Formula & Space group & System & Theory & Result \\
\hline
CsRbFCl & P4mm & +1.5% uniaxial strain along [110] & DFT (PBE) & computed smallest valence-to-conduction band gap at the same k-point 4.771 eV \\
ferberite (FeWO4) & P2/c & +1.5% shear strain between [100] and [010] & DFT (PBEsol) & mean distance to the closest neighbouring atom 1.893 Å; shortest bond length from Fe to its first coordination sphere 2.029 Å; longest Fe–X distance (X = first-shell neighbor) 2.077 Å \\